Simulation summary

With optB86b-vdW, we obtain for TaTiV2Si2 (P4mm, no. 99) (remark: doubtful: it includes the strain energy of another functional's geometry) a mixing energy relative to TaVSi and TiVSi in the P4/nmm structure of -17.04 meV per atom.
With GGA-PBEsol, we obtain for TaTi3V4Si4 (I4mm, no. 107) (remark: doubtful) a mixing energy relative to TaVSi and TiVSi in the P4/nmm structure of -15.29 meV per atom.